Formula	Space group	System	Theory	Remark	Mean electron mass [electron masses]	measured
gray Se	-	(0001) in-plane biaxial strain of +2%	rVV10	-	0.16	-
rhombohedral GaScMgO4	No. 160	(0001) in-plane biaxial strain of +1.5%	DFT-PBEsol	-	0.41	-
trigonal ordered Ge0.125Si0.875C	No. 156	under uniaxial strain of +1% in the [0001] direction	GFN1-xTB (tight binding)	-	0.60	-
GaInSeTe	-	atomically thin sheet	DFT-PBE	-	0.15	-
orthorhombic MoW2O9	No. 65	-	DFT-PBEsol	doubtful: the gap is so narrow that the bands may be inverted	0.23	-
rhombohedral InAlPAs	No. 160	(11-20) in-plane biaxial strain of -0.8%	DFT (LDA)	-	0.09	-
trigonal InSc2N3	No. 164	-	DFT (LDA)	-	0.53	-
hexagonal GaBNAs	No. 187	-	DFT (LDA)	-	0.17	-
orthorhombic CdP	No. 61	-	DFT-PBE	doubtful	0.26	-
rock-salt AgBr	Fm-3m	-	GFN1-xTB (tight binding)	-	0.60	electron mass = 0.2875 m_e (polaron mass, extrapolated to 0 K, cyclotron resonance)
orthorhombic SnPbO2	No. 28	(001) in-plane biaxial strain of -1%	DFT (LDA)	-	0.31	-
orthorhombic ZnPbSSe	No. 25	-	WC	-	0.32	-
Ruddlesden–Popper Zr2Ba3O7	-	strained +4.5% in shear between [110] and [001]	DFT-PBEsol	-	0.52	-
orthorhombic AlB3N4	No. 44	-	PBE+D3(BJ)	-	0.67	-
orthorhombic VCu3Se2S2	No. 35	(010) in-plane biaxial strain of +1.2%	DFT-PBE	doubtful	1.67	-
monoclinic ordered Sc0.125Al0.875N	No. 8	strained +3% in shear between [100] and [001]	DFT-PBEsol	-	0.31	-
monoclinic WSSe	No. 8	-	PBE+D3(BJ)	doubtful	0.51	-
trigonal ordered Hg0.5Zn0.5S	No. 156	-	DFT-PBEsol	doubtful: the gap is so narrow that the bands may be inverted	0.05	-
monoclinic ordered Sn0.1Si0.4Ge0.5	No. 8	+2.4% strain along [001], no Poisson relaxation	PBE+rVV10L	doubtful: the gap is so narrow that the bands may be inverted	0.13	-
alpha-NaH2N	No. 70	-	DFT-PBE	-	0.44	-
tetragonal SnTiCa2O6	No. 123	-	DFT-PBEsol	doubtful	0.63	-
NiAs-type BaO	No. 194	under uniaxial strain of -2.4% in the [1-100] direction	AM05	doubtful	0.50	unstrained BaO (phase not stated): electron mass = 0.86 m_e (500 to 700 K, polaron, Hall mobility)
CaC2-type BaO2	-	under uniaxial strain of +3% in the [110] direction	DFT-PBEsol	-	0.55	-
hexagonal BN	No. 187	(0001) in-plane biaxial strain of +3%	GFN1-xTB (tight binding)	doubtful	1.57	-